Simulation summary

| formula | symmetry | system | theory | remark | cell volume per atom [Å3/atom] |
|---|---|---|---|---|---|
| FeZnO₂ | C2/m | - | MACE-MPA-0 (machine-learned potential) | not the ground state; doubtful: it relaxed to a cell whose proportions differ from the given one's by over 8% | 10.5 |
| Si₃C₂ | Imm2 | P = 5 GPa | GFN1-xTB (tight binding) | - | 13.0 |
| PdNiSi₂ | P2₁/m | ε_biax = -1.5% in the (001) plane | PET-OMat-S (machine-learned potential) | - | 13.4 |
| Li₃Te₄TaO₁₂ | P1 | - | SevenNet-0 (machine-learned potential) | - | 14.8 |
| W3TeO12 | Pmmm | - | MACE-MPA-0 (machine-learned potential) | - | 14.3 |
| InGa₂Al₃N₆ | Pm | - | MACE-MPA-0 (machine-learned potential) | - | 11.8 |
| TiNbRu4RhAl3 | Amm2 | - | PBE | - | 14.5 |
| In₂AlN₃ | P6₃mc | - | PBE | - | 14.4 |
| ScMnC₂ | R3̄m | - | PBEsol | - | 9.9 |
| ordered Sc₀.₈In₀.₂N | Immm | ε_biax = +3% in the (001) plane | r2SCAN | - | 12.3 |
| NbMoS₃Se | P3m1 | P = 3 GPa | PBE+D3(BJ) | - | 17.6 |
| monoclinic GaAlO₃ | C2/m | ε_biax = -2% in the (001) plane | PBEsol | - | 9.8 |